Calculated properties

compound, system, theory, remark, electrostatic potential difference (top vacuum minus bottom vacuum) [V]
polar α-In2Se3-type monolayer In2Te3 covered with a monolayer of ZrS2, "2×2/√3×√3 interface, twist θ = 30°, polar sheet strained to commensurability, its P away from ZrS2, contact on its CN = 6 side", rev-vdW-DF2, not checked against measurements, -1.143
monolayer boron phosphide on a polar monolayer of CuInP2Se6, "2×2 on 1×1 cells, the polar layer strained to fit, the polar layer's dipole towards boron phosphide, which lies on its side with the Cu", rev-vdW-DF2, not checked against measurements, 0.430
polar α-In2Se3-type monolayer Al2Se3 covered with a monolayer of ZrS2, "1×1 on 1×1 supercell, polar layer strained to match, polarization pointing away from ZrS2, which sits on the sixfold-coordinated side", rev-vdW-DF2, not checked against measurements, -1.884